Computed values

* monoclinic Ba3Cu6Si2Ge (C2/m, monoclinic): HISS calculated VBM–CBM gap 0.0 eV
* tetragonal LaPdGeN (P4/nmm, tetragonal), carbon substituting for nitrogen (C_N), substitution level 1/8: rMS-RPBEl DOS near EF (about ±0.4 eV) 0.367 states/eV per atom
* ZrTi2Sn2S10 (P3m1), neutral Zr-on-Ti antisite (site 2 of 2), 45-atom cell: HSE06+D3(BJ) calculated largest gap near EF 1.274 eV, calculated gap between the highest occupied and lowest unoccupied levels 1.274 eV
* CaBi2O4 (C2/m): DFT-HSE06 shortest interatomic distance 2.116 angstrom
* monoclinic NbPtS2Se2 (Pm, monoclinic), sheet, 1 monolayer: optB88-vdW DOS near EF (about ±0.2 eV) 0.598 states/eV per atom
* orthorhombic V3CrMn(0 0 1) surface (Cmcm, orthorhombic), film thickness 8.1 Å: DFT-HSE06 DOS near EF (about ±0.2 eV) 0.492 states/eV per atom
* Mg2Al2Se3Te2 (P-3m1), sheet, 1 layer: HISS calculated lowest direct bandgap 3.575 eV, directionally averaged hole effective mass (harmonic mean) 0.517 m₀
* HfZr2Ni4Bi4 (Fmm2), neutral Ni vacancy, 33-atom cell: DFT-r2SCAN calculated largest gap near EF 0.353 eV, calculated gap between the highest occupied and lowest unoccupied levels 0.353 eV